Simulation summary

formula & symmetry & system & method & result \\
\hline
triclinic Cr2Li3O5 & P1 & - & hybrid DFT (HSE06) & E_g (HSE06) 1.87 eV \\
cubic AsF6NaRb2 & Fm-3m & - & hybrid DFT (HSE06) & theoretical E_gap 5.99 eV \\
O3-NaVS2 & R-3m & - & DFT (r2SCAN) & largest atomic magnetic moment 1.68 Bohr magnetons; magnetization 0.00 T; ferromagnetic stabilization energy relative to the lowest competing magnetic order -11 meV per magnetic atom \\
tetragonal Au5KS4 & I4/m & - & hybrid DFT (HSE06) & net magnetization 0.00 μ_B/atom \\
rhombohedral CdLiN6Re3 & R3 & - & DFT (PBE) & mass per unit volume 10.19 g/cc; energy above the convex hull of competing phases 2 meV per atom; E_coh 5.37 eV atom⁻¹ \\
MgCoGa2 & C2/m & - & DFT (r2SCAN) & net magnetization 0.00 μ_B/atom \\
monoclinic GeNiPtTb & P21/c & spin-restricted & DFT (PBE) & mass per unit volume 11.55 g/cc; N(E_F) 0.37 per eV per atom \\
SrCa2F6 & Immm & - & r2SCAN+rVV10 & enthalpy of formation -4.29 eV atom⁻¹ \\
hexagonal LaNaS2 & P63mc & - & r2SCAN+rVV10 & mass per unit volume 3.67 g/cc; energy above the convex hull of competing phases 44 meV per atom; E_coh 4.97 eV atom⁻¹ \\
ThP2O7 & P21/m & - & DD-r2SCANH with spin-orbit coupling & minimum direct energy gap less the fundamental gap with the dielectric-dependent hybrid DD-r²SCANH 0.00 eV \\
rhombohedral CdHfO6Sc2 & R3 & - & DFT (r2SCAN) & net magnetization 0.00 μ_B/atom \\
cubic CeF6Mg & Fm-3m & - & DFT (PBEsol) & theoretical smallest direct band-gap energy E_g,dir 3.00 eV \\